Within DFT (PBEsol), Sn₇Pt₄Mg(102) surface in I4̄2m is found to have an E_vac − E_F of 4.44 eV.
GaNi₃Mg₂(202̄5) surface in R3̄m (nonmagnetic calculation) was studied in r2SCAN meta-GGA, where its E_vac − E_F equals 3.93 eV.
WSc₂C₂(131) surface in C2/c was studied in r2SCAN meta-GGA, where its E_vac − E_F equals 3.52 eV.
Within r2SCAN meta-GGA, In₂PdSr(112) surface in Cmcm is found to have an E_vac − E_F of 3.55 eV.
Within r2SCAN meta-GGA, Bi₂W₄Ti₂Na(001) surface in I4/mmm is found to have an E_vac − E_F of 1.96 eV.
In₅Rh₄Li(100) surface in P4/m was studied in r²SCAN+rVV10, where its E_vac − E_F equals 3.76 eV.
Within r2SCAN meta-GGA, Re₅WSc₃(100) surface in Imma is found to have an E_vac − E_F of 4.06 eV.
Within r2SCAN meta-GGA, Al₂ZrGe(001) surface in Pmma is found to have an E_vac − E_F of 3.83 eV.
Within r2SCAN meta-GGA, Re₃TaZr₂(022̄1) surface in R3̄m is found to have an E_vac − E_F of 3.90 eV.
Within r²SCAN+rVV10, Nb₇HgS₁₆(102̄) surface in P2/c is found to have an E_vac − E_F of 5.75 eV.
In₂AgTiZr₄(321) surface in I4/mcm was studied in r2SCAN meta-GGA, where its E_vac − E_F equals 3.96 eV.
The (150) surface of VNiB in Cmcm (no spin) was studied in r2SCAN meta-GGA, where its E_vac − E_F equals 4.78 eV.
The (213) surface of LiPd2Al in I4/mmm was studied in r²SCAN+rVV10, where its E_vac − E_F equals 4.00 eV.
The (10-10) surface of Cu6Ga2Al in P-62m was studied in DFT (PBEsol), where its E_vac − E_F equals 4.71 eV.
The (01-15) surface of Ti2V2Mn3Co in R-3m was studied in r2SCAN meta-GGA, where its E_vac − E_F equals 4.08 eV.
Within r2SCAN meta-GGA, Ir₃Os₃W(213̄0) surface in P6₃/m is found to have an E_vac − E_F of 5.11 eV.